O vacancy with 2 added H atoms near the amorphous HfO₂/amorphous InGaZn₄O₇ interface (1.8 Å from interface 1 on the amorphous InGaZn₄O₇ side) was studied in HSE06 (remark: one site in one model; a lower structure may be missing; the passivant doesn't stay bonded at the defect; not checked against measurements), where its binding energy (positive if bound) relative to 2 separate atoms of interstitial H 5.8 Å into the amorphous InGaZn4O7 (Fermi level at the VBM of amorphous InGaZn4O7) equals 0.68 eV and its binding energy (positive if bound) relative to 2 separate atoms of interstitial H 5.8 Å into the amorphous InGaZn4O7 (Fermi level at the CBM of amorphous InGaZn4O7) equals 0.68 eV.